{"formula": "atomic O adsorbed on Mo(110) precovered with 1.7 C6H6 per nm²", "case": "1.75 nm² cell", "xc": "optB88-vdW//rev-vdW-DF2", "remark": "the same calculation in rev-vdW-DF2 missed its lab check on clean surfaces", "ΔE_f [H₂O(g)/H₂(g) reference] [eV]": -1.95}
{"formula": "AlN(101̄0) with one OH on each surface Al atom and one H on each surface N atom", "case": "C atom (in C6H18HfN3; bonded to 3 H and N; one of 6 alike) of the adsorbed product of the step O-H* + Hf(NMe2)4 → O-Hf(NMe2)3* + HNMe2, adsorption density 1.08 nm⁻²", "xc": "r2SCAN on r2SCAN+rVV10 geometries", "remark": "the surface is metastable, as it has a lower form; the product may have lower forms", "ground-state Bader charge of C [e]": 0.41, "Bader charge on C in the core-hole state, including the charge of the hole [e]": -0.77, "change in adsorbate Bader electron population from the ground state to the core-hole state (overestimates electron transfer)": 0.10, "range (max − min) of C 1s shifts over like atoms in the initial-state approximation [eV]": 0.33}
{"formula": "the reaction RhO(Cp)* → RhO* + (Cp)* on Rh(211)", "xc": "harmonic transition-state theory on optB88-vdW//rev-vdW-DF2", "remark": "the same calculation in rev-vdW-DF2 missed its lab check on barriers; the saddle has no imaginary mode on a rigid slab", "log10 of the site-normalized backward rate constant in s⁻¹ at unit coverages, 300 °C": 10.2}
{"formula": "hydroxylated m-HfO₂(1̄11) with terminal and bridging OH coverages of 2.3 and 2.3 nm⁻²", "case": "P atom (in C4H10O3P; bonded to 3 O and C) of reacted BuPO3H2 (split into C4H10O3P (on Hf) and H (on O)), adsorption density 0.76 nm⁻²", "xc": "PBEsol ΔSCF on r2SCAN+rVV10 geometries", "remark": "not checked against measurements; other products may be lower", "core-level P 2p3/2 binding-energy shift (relative to P bonded to 3 O and C in gaseous BuPO3H2) [eV]": -0.95}
{"formula": "O1 Zn1", "case": "zinc-site aluminum paired with oxygen-site nitrogen, charge 0, Cs symmetry, local vibrational mode: the 6th highest of 9, mainly a stretch of Zn-N", "xc": "r²SCAN", "remark": "its lab check passed, but had no case like this; may lie within the host's longitudinal optical band", "harmonic frequency ω [cm-1]": 602}
{"formula": "paired Sr_Hf and V_O at the 180° DW on (100) in o-HfO₂ (Pca2_1)", "case": "with the tetragonal pattern reversed and the polar layers in register, charge 0, defect at (0, 0, 0) and (0.25, -0.25, 0.25) of the non-polar parent's cell, 3-fold O site, one defect per 51 Å² of wall", "xc": "PBEsol on r2SCAN+rVV10 geometries", "remark": "not checked against measurements; the wall slides freely from some places", "binding energy between defect and domain wall, E_b > 0 for attraction [eV]": 1.216}
{"formula": "protonolysis reaction RhCl(CO)₂(g) + H₂O₂(g) → Rh(OOH)(CO)₂(g) + HCl(g)", "xc": "r2SCAN-D4//ωB97X-D3(BJ)", "remark": "the same calculation in ωB97M-V missed its lab check on transition metals' reaction enthalpies", "enthalpy of reaction at 298 K [kJ mol⁻¹]": 0.3}
{"formula": "β-Si₃N₄(0001) (NH₂: 6.0 nm⁻², NH: 6.0 nm⁻²)", "case": "band of the bend of NH bonded to two Si (mixed with the wag of NH2 bonded to Si; the lower in wavenumber of 2 such; one mode per cell) at the reacting site after the step N-H* + MoCl5 → N-MoCl4* + HCl, 1.5 nm² surface cell", "xc": "r2SCAN+rVV10", "remark": "the product may have lower forms; less sure, as it couples to atoms that were held", "band composition (share of the assigned motion) [%]": 55}
{"formula": "W solute at the CSL-matched Mo(110)‖Ru(0001) interface", "case": "Γ = 1/1.05 atoms/nm², 15:16 interface supercell, twisted by 24.7°, Ru lattice strained 3% and 0.9%", "xc": "PBEsol", "remark": "the same calculation in r2SCAN missed its lab check; an idealized interface, with no sites tried inside the Ru", "Δ(2γ_int) per solute atom in the Rice-Wang model, solute on the Mo fracture surface (negative = embrittling) [eV]": 0.00}
{"formula": "aqueous half-reaction [Pt(OH)2(H2O)4]²⁺ + 2 H⁺ + 2 e⁻ ⇌ [Pt(H2O)4]²⁺ + 2 H2O", "xc": "r2SCAN-D4/SMD//B3LYP-D4 with no outer waters", "remark": "the same calculation in ωB97M-V/SMD missed its lab check; the method's mean absolute error on like measurements is 0.26 V", "standard-state reduction potential referenced to SHE [V]": 0.90}
{"formula": "polar orthorhombic (Pca21) Hf0.5Zr0.5O2 with Ge on 6.25% of the cation sites", "case": "stress-free, one quasi-random Hf15Zr15Ge2O64 cell, single domain, axis 1 the long one and 3 along the polarization as counted from fluorite", "xc": "r²SCAN", "remark": "not checked against measurements; uncertain, as one strain is very soft", "d33 [pm/V]": -2.2, "d31 [pm/V]": -9.2, "d32 [pm/V]": -1.5, "d15 [pm/V]": -10.0, "d24 [pm/V]": 10.4}
{"formula": "monoclinic ZrO₂", "case": "zirconium interstitial, charge -1, spin 1/2, about C1 symmetry, nucleus: O with 4 Zr at 2.14 to 2.26 Å, 2.15 Å from the atom with the most spin", "xc": "DD-PBE0 on HSE06 geometries", "¹⁷O isotropic hyperfine coupling constant [MHz]": -5.31, "anisotropic part b of the ¹⁷O hyperfine interaction (A∥ = a_iso + 2b) [MHz]": -2.31, "∫(ρ↑ − ρ↓) dV over the atom's Voronoi cell [electrons]": 0.017}